Simulation summary

compound & symmetry & method & result \\
\hline
Ti$_2$FeCo$_3$GaGe & P4/nmm & r2SCAN & E$_f$ -0.45 eV/atom \\
Ag$_2$CdSnSeS$_3$ & Cm & r2SCAN+rVV10 & shear modulus μ 13 GPa; E-modulus 36 GPa \\